Computed values

According to r²SCAN, MnVO(AsO4) (C2/c, #15) has a largest atomic magnetic moment of 4.14 Bohr magnetons, a magnetization of 0.00 T and an energy gain of the FM state over the most stable alternative spin configuration of -46 meV per magnetic atom.
According to r²SCAN+U, AgFeV2O7 (P-1, #2) has a computed bandgap energy of 1.69 eV.
At the r²SCAN+rVV10 level, As2SeS2 (P21/c, #14) shows a total magnetic moment per atom of 0.00 μ_B/atom.
According to r²SCAN, Mn2SnSb (P-6m2) has a total magnetic moment per atom of 0.00 μ_B/atom.